Simulation summary

Compound & Space group & System & Method & Result \\
\hline
Ba$_{3}$As$_{2}$Sb & P$\bar{6}$2m & - & DFT (PBEsol) & B$_{0}$ 35 GPa \\
ordered Mg$_{0.75}$Cd$_{0.25}$Te & Pm$\bar{3}$m & - & r2SCAN meta-GGA & enthalpy of formation -0.83 eV per atom \\
CrAgSrSe$_{3}$ & P2$_{1}$/m & V$_{\mathrm{Sr}}^{0}$ defect, cell size N$_{atoms}$ = 24 & PBEsol+DMFT & highest long-lived on-site d-electron moment in the paramagnetic (PM) phase 3.327 μ_B; max. instantaneous d moment 3.531 μ_B \\
ordered Na$_{0.25}$Li$_{0.75}$TiIrSn & P$\bar{4}$3m & - & SCAN+rVV10 & CBM effective mass 0.85 m_0 \\
Ir3Te8 & R-3 & Se substituting for Te (4-fold site), 1 in 32 & r²SCAN+SOC & average DOS within approximately ±0.4 eV of the Fermi level 0.324 states/eV per atom \\
BaCa$_{2}$La$_{3}$Ge$_{3}$Sn$_{3}$ & C2 & - & HSE06 hybrid DFT & calculated bandgap 0.00 eV \\
CuAg$_{2}$Co$_{2}$ & R3m & (11$\bar{2}$0) face, 4.0 Å thick layer & DFT (PBEsol) & surface energy per unit area 1.56 J/m2 \\
Cu$_{3}$K$_{2}$Se$_{4}$O$_{12}$ & P$\bar{1}$ & V$_{\mathrm{Cu}}^{0}$ defect (site 1 of 2), cell size N$_{atoms}$ = 42 & r2SCAN meta-GGA & total spin magnetic moment of the cell 3 μ_B; maximum spin magnetic moment on a single atom 0.723 μ_B \\